DFT-HSE06 predicts that BaCu6Ge2S8 [Pbcm] has a volume of 19.2 Å³/atom.